Calculated properties

Al1 As2 Ga1 In2 P2 (#42); PBEsol; polycrystalline shear modulus in the Voigt-Reuss-Hill approximation 35.69 GPa; Young's modulus (Voigt–Reuss–Hill average) 91.30 GPa; energy of mixing ΔE_mix (reference states: InGaPAs and InAlPAs, both in space group Pmm2) 1.053 meV per atom; Poisson's ratio (Voigt–Reuss–Hill average) 0.279; empirical Vickers hardness estimate 5.389 GPa; longitudinal sound velocity vl (polycrystalline) 4.999 km s⁻¹
Ag1 Cu2 Ni1 (#164); MACE-MPA-0 (machine-learned potential); polycrystalline shear modulus in the Voigt-Reuss-Hill approximation 40.39 GPa; Young's modulus (Voigt–Reuss–Hill average) 108.7 GPa; elastic stiffness constant C11 184.2 GPa; elastic stiffness constant C12 108.6 GPa; elastic stiffness constant C13 70.45 GPa; elastic stiffness constant C33 195.2 GPa